Computed values

We ran r2SCAN+rVV10 on GaMe3 adsorbed on α-cristobalite SiO2(101) with 4.9 Si-H per nm² (non-dissociative adsorption, θ = 0.61 nm⁻²) (remark: not checked against measurements) and found that its adsorption energy (negative if bound) is -0.47 eV.

When the Ca-Si pair (CaAl–SiAl) in α-alumina (charge -1, spin 1/2, about C1 symmetry, nucleus: Si with 3 O at 1.67 to 1.75 Å, part of the defect and with the most spin) is calculated with PBEsol on HSE06 geometries (remark: this charge is never the stable one; the isotropic part lacks core polarization), the isotropic ²⁹Si hyperfine coupling a is -2287 MHz and the axial ²⁹Si hyperfine coupling b (A∥ = a + 2b) is -38.8 MHz.

When interstitial W (W_i) in baddeleyite-type hafnium oxide is calculated with HSE06 (remark: a lower state may be missing; this method missed its lab check), the lowest stable charge is -2 e.

When a C dangling bond (backed by three Si, a C adatom over a second-layer C) with added OH near the interface of SiO2 on the polar faces of 4H-SiC (0.4 Å into a-SiO2 from interface 1, SiO2/4H-SiC(0001) (Si face)) is calculated with HISS (remark: one site in one model; the site was built around H, so may be tight; a lower structure may be missing; the defect moves or rebonds away from this site; its depth differs with its charge; not checked against measurements), the binding energy (positive if bound) relative to a free OH radical (charge +1 before and after) is 2.23 eV and the binding energy (positive if bound) relative to a free OH radical (Fermi level at the VBM of 4H-SiC) is 3.50 eV.

When the reaction of adsorbed N2H4 with adsorbed O to give adsorbed NH2NH and adsorbed OH on Ru(10-15) pre-covered with 8.9 O atoms per nm² (1.35 nm² of surface per periodic cell) is calculated with RPBE//rev-vdW-DF2 (remark: not checked against measurements; the layer rearranges into a higher form than its reference, and a lower one may exist; the search may have missed a lower arrangement of the layer), the reaction energy (each species adsorbed separately) is -0.15 eV.